Simulation summary

r²SCAN+U+rVV10 predicts that KV2Br6 [C2/m] has an EFG Vzz (K) of -0.90 ×10²¹ V/m², a K quadrupolar asymmetry parameter ηQ of 0.16, a magnitude of CQ(K) of 1.31 MHz, a highest nuclear quadrupole resonance frequency of potassium of 0.658 MHz, an EFG Vzz (V) of 3.25 ×10²¹ V/m² and a V quadrupolar asymmetry parameter ηQ of 0.06.